Computed values

tetragonal W2Mo2GeSi7 [P4mm] was studied in hybrid DFT (HSE06), where its formation energy per atom equals -0.4 eV/atom.